| formula | symmetry | case | theory | remark | result | experimental value |
|---|---|---|---|---|---|---|
| Nb₂S₅ | #59 | - | RPBE | doubtful: it includes the strain energy of another functional's geometry | energy relative to the I4/mmm structure -75.94 meV/atom | - |
| Nb₂O₅ | #59 | - | SevenNet-l3i5+D3(BJ) (machine-learned potential) | - | energy relative to the I4/mmm structure -157.7 meV/atom | - |
| Ta₂O₅ | #55 | - | GGA-PBE | doubtful: it includes the strain energy of another functional's geometry | energy relative to the I4/mmm structure -53.85 meV/atom | - |
| BaS₂ | #64 | - | r²SCAN | doubtful: it includes the strain energy of another functional's geometry | energy relative to the I4/mmm structure -20.28 meV/atom | - |
| Pd | #63 | - | SevenNet-l3i5 (machine-learned potential) | - | energy relative to the I4/mmm structure 94.17 meV/atom | - |
| H | #194 | - | r²SCAN | doubtful: it includes the strain energy of another functional's geometry | energy relative to the I4/mmm structure 1.46 meV/atom | - |
| BaO₂ | #62 | - | GGA-PBEsol | - | energy relative to the I4/mmm structure 14.53 meV/atom | - |
| rock salt WN | - | - | TPSS | doubtful: it includes the strain energy of another functional's geometry | energy relative to the I4/mmm structure 321.0 meV/atom | - |
| SrO₂ | #141 | - | LDA | doubtful: it includes the strain energy of another functional's geometry | energy relative to the I4/mmm structure 858.8 meV/atom | - |
| RbCuO | I4/mmm | started as I-4m2 | MACE-MPA-0 (machine-learned potential) | - | energy relative to the I4/mmm structure 0.00 meV/atom | - |
| VO₂ | #225 | - | r²SCAN | - | energy relative to the I4/mmm structure 224.4 meV/atom; Poisson's ratio (Hill average) 0.339; longitudinal speed of sound in a polycrystal 8.765 km/s; transverse speed of sound in a polycrystal 4.322 km/s; elastic Debye temperature 702.0 K | VO2 (semiconducting (low-temperature), P21/c): Debye temperature = 750 K (150 to 300 K, calorimetric, heat capacity) |
| hcp Cu | - | - | EAM (force field) | doubtful | energy relative to the I4/mmm structure -23.37 meV/atom | - |